Computed values

We ran r2SCAN+rVV10 on C8H14O8 [P-1] and found that its bulk modulus is 18 GPa.
When EuPS3 [P21/c] is calculated with r²SCAN, the bulk modulus is 34 GPa.
We ran r2SCAN+rVV10 on SrSn2I6 [C2/m] and found that its bulk modulus is 14 GPa.
We ran r²SCAN on Y2Au4Ga3Al [P-4m2] and found that its bulk modulus is 112 GPa.
When CsCuO [Cmcm] is calculated with r2SCAN+rVV10, the bulk modulus is 24 GPa.
We ran r2SCAN+rVV10 on SrMgBi2 [I4/mmm] and found that its bulk modulus is 36 GPa.
We ran r²SCAN on V3PN [Cmcm] and found that its bulk modulus is 248 GPa.
We ran r²SCAN on ZrCuInGa [Pmmm] and found that its bulk modulus is 111 GPa.